Calculated properties

vacant O site with NH introduced, near the interface of amorphous HfO2 on amorphous InGaZn4O7, 0.6 Å deep in a-InGaZn4O7, measured from interface 1; HSE (remark: one site in one model; a metastable level; the glass itself may hold the carrier; the passivant doesn't stay bonded at the defect; includes a wider rearrangement of the stack; an unsure charge correction; this method missed its lab check); transition level above valence band of amorphous InGaZn4O7 (+5/+4) 1.97 eV
interstitial In near the interface of amorphous Al2O3 on amorphous InGaZn4O7, 0.7 Å into the amorphous InGaZn4O7 from interface 2, bonded to 5 O at charge +3, bonded to 5 O at charge +1; r²SCAN (remark: one site in one model; one charge is only metastable; includes a wider rearrangement of the stack; the defect moves or rebonds away from this site; not converged with the cell's size; the same calculation in HSE06 missed its lab check); transition level above valence band of amorphous InGaZn4O7 (+3/+2) 4.15 eV